Simulation summary

bare Si(100), with buckled dimers (p(2×2)), surface Si atom (bonded to H and 3 Si; 0.2 Å below the adsorbate-free surface's top heavy atom) beside reacted HBr (split into Br (on Si) and H (on Si)), coverage 0.85 per nm² / PBEsol ΔSCF on r²SCAN+rVV10 geometries (remark: its lab check passed, but had no case like this; other products may be lower) / Si 2p3/2 core-level binding energy (CLBE, from the surface's pre-adsorption vacuum level, aligned to one measured peak) 104.63 eV / binding energy offset of the silicon 2p3/2 photoemission peak from the substrate's own peak 0.29 eV